Computed values

Within HSE06, Rh2PdAl (I4/mmm) (on the lattice of Rh2PdSn) is found to have a calculated bandgap of 0.00 eV.
Within B1WC, SnSi7 (Pmm2) is found to have a calculated bandgap of 0.96 eV.
Within WC, Sc6B2InSn (Fm-3m) is found to have a calculated bandgap of 0.00 eV.
ScIn2AlN4 (Pmm2) was studied in DSH, where its calculated bandgap equals 2.36 eV.
HfNbMoN3 (P312) was studied in HISS, where its calculated bandgap equals 0.00 eV.
Within GFN1-xTB (tight binding), PbSi7 (R3) is found to have a calculated bandgap of 0.00 eV.
Li2TiO3 (Cmmm) was studied in TM, where its calculated bandgap equals 2.21 eV.
YCuOS (R-3m) was studied in r2SCAN, where its calculated bandgap equals 2.02 eV.